[HSE06 hybrid DFT] tetragonal ordered CoAl0.75Ga0.25 (P4/mmm), at 10 GPa: V/N = 10.7 Å^3/atom
[DFT (PBEsol)] YIr2In (P63/mmc): V/N = 19.3 Å^3/atom
[PET-OMat-S (machine-learned potential)] tetragonal intermetallic Ni4Pd3 (I4/mmm): V/N = 12.8 Å^3/atom
[DFT (PBEsol)] orthorhombic nickel indium tin antimonide Ni4InSn2Sb (Pmm2): V/N = 16.0 Å^3/atom